{"compound": "Cs2SnBr4I2", "space_group": "I4/mmm", "method": "BLYP", "remark": "without LO-TO splitting", "maximum zone-center phonon frequency (no LO-TO splitting) [cm-1]": 172}
{"compound": "hexagonal TiCrIr6", "space_group": "P-6m2", "method": "GGA-PBEsol", "remark": "without LO-TO splitting", "maximum zone-center phonon frequency (no LO-TO splitting) [cm-1]": 275}
{"compound": "trigonal RbZnInCl6", "space_group": "P312", "method": "SevenNet-0 (machine-learned potential)", "remark": "without LO-TO splitting", "maximum zone-center phonon frequency (no LO-TO splitting) [cm-1]": 242}
{"compound": "tetragonal WMo2Ni", "space_group": "P4/mmm", "method": "GGA-PBEsol", "remark": "without LO-TO splitting", "maximum zone-center phonon frequency (no LO-TO splitting) [cm-1]": 270}
{"compound": "orthorhombic Co2Pt2Ni", "space_group": "Imm2", "method": "PET-OMat-S (machine-learned potential)", "remark": "without LO-TO splitting", "maximum zone-center phonon frequency (no LO-TO splitting) [cm-1]": 243}
{"compound": "rhombohedral TiSHBr", "space_group": "R3m", "method": "SevenNet-l3i5+D3(BJ) (machine-learned potential)", "remark": "without LO-TO splitting", "maximum zone-center phonon frequency (no LO-TO splitting) [cm-1]": 1657}
{"compound": "orthorhombic ScCrO4", "space_group": "Cmcm", "method": "MACE-MPA-0 (machine-learned potential)", "remark": "without LO-TO splitting", "maximum zone-center phonon frequency (no LO-TO splitting) [cm-1]": 821}
{"compound": "monoclinic NiAgIn2", "space_group": "P21/m", "method": "GGA-PBEsol", "remark": "without LO-TO splitting", "maximum zone-center phonon frequency (no LO-TO splitting) [cm-1]": 193}
{"compound": "orthorhombic SrRuSe3", "space_group": "Pnma", "method": "r²SCAN", "remark": "without LO-TO splitting", "maximum zone-center phonon frequency (no LO-TO splitting) [cm-1]": 220}
{"compound": "H-type La2Si2O7", "space_group": "P-1", "system": "+1.5% uniaxial strain along [010], other dimensions held", "method": "r²SCAN", "remark": "without LO-TO splitting", "maximum zone-center phonon frequency (no LO-TO splitting) [cm-1]": 1024}
{"compound": "tetragonal TiZrCN", "space_group": "P4/mmm", "method": "optB88-vdW", "remark": "without LO-TO splitting", "maximum zone-center phonon frequency (no LO-TO splitting) [cm-1]": 634}
{"compound": "monoclinic C10H6O6", "space_group": "C2/c", "system": "at p = 1 GPa", "method": "r2SCAN+D3(BJ)", "remark": "without LO-TO splitting", "maximum zone-center phonon frequency (no LO-TO splitting) [cm-1]": 3312}